(20-21)-oriented SnH6S2Cl6 surface [P321]; r²SCAN+rVV10 (remark: perhaps lowered by a distortion); surface energy: 0.2 J/m^2
(331)-oriented Heusler Co2MnGa surface; r²SCAN; surface energy: 2.2 J/m^2
(010)-oriented Au8GeS6 surface [Pna21]; r²SCAN; surface energy: 0.3 J/m^2
(20-1)-oriented V3Te4 surface [C2/m]; r²SCAN; surface energy: 0.2 J/m^2
(10-11)-oriented Ba3AsP2 surface [P-62m]; r²SCAN+rVV10; surface energy: 0.7 J/m^2
bismuth trisulfide (Bi2S3) [R-3m], (0001) face; r²SCAN+rVV10; surface energy: 0.1 J/m^2
(111)-oriented SrPd8Cu4 surface [I4/mmm]; r²SCAN; surface energy: 1.5 J/m^2
(31-2)-oriented Fe2Pd5 surface [C2/c]; r²SCAN; surface energy: 1.7 J/m^2